Simulation summary

According to r2SCAN+rVV10 with HSE06 band edges, the interface between Sn(100) and Y₂Si₂O₇(110) has an electron barrier of 2.56 eV.
According to r2SCAN with HSE06 band edges, AlRh/a-HfO₂ (remark: a learned potential made the glass; doubtful) has a hole barrier of 3.878 eV.
According to r2SCAN with HSE06 band edges, Zr2Si on Si(111), with segregated Cl (remark: this method failed its lab check) has an electron barrier of 0.36 eV and a hole barrier of 0.75 eV.
According to r2SCAN meta-GGA, Ti3Ir on O-terminated diamond(111) has an interface energy of -6.37 J/m².
According to r2SCAN+rVV10, Ir(111) on MgAl2O4(001) (spinel structure) has a spacing of 2.41 Å.
According to r2SCAN+rVV10 with HSE06 band edges, P63/mmc Ru(10-10) on I-42d ZnSnP2(101) (remark: this method failed a lab check: a barrier's change between two metals on one substrate) has an electron barrier of 1.13 eV and a hole barrier of 0.59 eV.
At the r2SCAN meta-GGA level, Tl₃Ca/a-Al₂O₃ (remark: a learned potential made the glass; this method failed a lab check: effective work function on HfO₂) shows an effective work function of 3.423 eV.
According to r2SCAN+rVV10, P6422 TaSi2(10-10) on F-43m BeTe(110) has a shortest distance across of 2.32 Å and an interface dipole of -0.59 eV.
At the r2SCAN+rVV10 level, Ta₄AlC₃(0001) [P6₃/mmc] on top of LaYO₃(001) [Pnma] shows a shortest distance across of 1.78 Å and an interface dipole of 2.65 eV.
According to r2SCAN+rVV10 with HSE06 band edges, a film of FeNi₃(110) [Pm3̄m] on CaPtO₃(110) [Cmcm] (remark: this method failed a lab check: a barrier's change between two metals on one substrate) has an electron barrier of 2.12 eV and a hole barrier of 0.99 eV.
At the r2SCAN+rVV10 level, CaNb₂O₄(010) [Pbcm] on top of SnWO₄(010) [Pnna] shows a work of separation of 2.07 J/m², a shortest distance across of 2.21 Å and an interface dipole of -1.80 eV.
At the r2SCAN with HSE06 band edges level, crystalline Os/a-HfSiO₄, with 4.5 interfacial O atoms per nm² (remark: a learned potential made the glass; doubtful) shows a hole barrier of 3.472 eV.
According to r2SCAN+rVV10, the interface between Au(111) and AlF₃(011̄2) has a spacing of 2.56 Å.
At the r2SCAN with HSE06 band edges level, Nb3Au on 6H-SiC(0001) (remark: this method failed its lab check) shows an electron barrier of 0.97 eV and a hole barrier of 1.94 eV.
At the r2SCAN+rVV10 level, Ti₂GaN(0001) [P6₃/mmc] on top of Ho₂O₃(100) [Ia3̄] shows a shortest distance across of 1.99 Å and an interface dipole of 1.13 eV.
At the r2SCAN+rVV10 level, LaZn(110) [Pm3̄m] on top of TaO₂(110) [P4₂/mnm] shows a work of separation of 2.04 J/m², a shortest distance across of 2.40 Å and a contact potential of -0.35 eV.
According to r2SCAN+rVV10, Ni(110) [Fm3̄m] on top of CdSe(110) [F4̄3m] has a shortest distance across of 2.39 Å and an interface dipole of -0.18 eV.
According to r2SCAN+rVV10, the interface between Ta(110) and MoO₂(010) has a spacing of 1.10 Å.
At the r2SCAN+rVV10 with HSE06 band edges level, a film of Cd(101̄0) [P6₃/mmc] on TiS₃(001) [P2₁/m] (remark: this method failed a lab check: a barrier's change between two metals on one substrate) shows an electron barrier of 0.20 eV and a hole barrier of 0.89 eV.
According to a dielectric-dependent hybrid + spin-orbit coupling, the LaYO₃/Ba₀.₅Pb₀.₅HfO₃ heterojunction, (001) orientation, at the in-plane lattice constant of LaYO₃ (remark: this method failed a lab check: barrier for electrons) has an electron barrier from the first layer into the second of -2.128 eV.
According to HSE06 hybrid DFT, Ge occupying the Si site at the SiO₂/Si(111) boundary, graded model (at a coverage of 1.95 × 10¹⁴ atoms cm⁻²) (remark: an idealized interface; this method failed its lab check) has a segregation energy (from the interior of Si) of -0.03 eV and a potential step from the dopant (rise of SiO2's bands against Si's) of -0.02 eV.
According to r2SCAN+rVV10 with HSE06 band edges, F-43m GaSb(110) on F-43m InAs(110) has a valence offset (film less substrate) of 0.58 eV. As measured, the interface of GaSb with InAs has a valence band offset of 0.51 eV (in size).
At the r2SCAN+rVV10 level, LaYO₃(001) [Pnma] on top of ScNiSb(110) [F4̄3m] shows a work of separation of 2.13 J/m², a shortest distance across of 1.95 Å and an interface dipole of -1.25 eV.
At the r2SCAN with HSE06 band edges level, Ni₂Si on top of Si(100), with Se segregated at the interface (remark: this method failed its lab check) shows an electron barrier of 0.35 eV and a hole barrier of 0.77 eV.
At the r2SCAN+rVV10 with HSE06 band edges level, Fm-3m Rh(110) on P63mc MgTe(11-20) (remark: this method failed a lab check: a barrier's change between two metals on one substrate) shows an electron barrier of 1.33 eV and a hole barrier of 1.79 eV.
At the r2SCAN meta-GGA level, Nb3Pt on c-BN(110) shows an interface energy of 3.72 J/m².
At the r2SCAN+rVV10 with HSE06 band edges level, the CuPN₂(110) [I4̄2d]/ZrSe₂(0001) [P3̄m1] heterointerface shows a valence offset (film less substrate) of -0.44 eV and a conduction offset (film less substrate) of 2.00 eV.
According to r2SCAN+rVV10, V₂C(010) [Pbcn] on top of MgAl₂Se₄(0001) [R3̄m] has a shortest distance across of 1.95 Å and an interface dipole of 0.58 eV.
According to HSE06 + spin-orbit coupling, In0.1875Al0.8125As/In0.75Ga0.25As0.9375P0.0625 on InP(001) has an electron barrier from the first layer into the second of -0.855 eV, a hole barrier from the first layer into the second of -0.390 eV, a calculated first layer's gap of 1.753 eV and a calculated second layer's gap of 0.508 eV.
At the r2SCAN meta-GGA level, a-Zn₀.₉Hf₀.₁O₁.₁ on a GaN substrate (remark: a learned potential made the glass) shows an insulator density of 5.945 g/cm³ and an insulator's optical permittivity of 4.163.
At the HSE06 + spin-orbit coupling level, the Hg₀.₁₈₇₅Zn₀.₈₁₂₅S₀.₈₁₂₅Te₀.₁₈₇₅/CdMgS (25% Cd) heterojunction, (001) orientation, at the in-plane lattice constant of MgS shows an electron barrier from the first layer into the second of 0.550 eV, a hole barrier from the first layer into the second of 1.240 eV, a calculated first layer's gap of 1.914 eV and a calculated second layer's gap of 3.704 eV.
According to r2SCAN+rVV10 with HSE06 band edges, the YNiSb(100) [F4̄3m]/Mg₃NF₃(100) [Pm3̄m] heterointerface has a valence offset (film less substrate) of 3.22 eV and a conduction offset (film less substrate) of -1.87 eV.